DFT results

| formula | method | shear modulus (Hill average) [GPa] | Young's modulus (Hill average) [GPa] | elastic constant C11 [GPa] | elastic constant C12 [GPa] | elastic constant C13 [GPa] | elastic constant C33 [GPa] |
|---|---|---|---|---|---|---|---|
| CuPt-ordered In0.5Ga0.5Sb | DFT-PBEsol | 23.49 | 60.25 | 79.52 | 30.63 | 26.57 | 89.25 |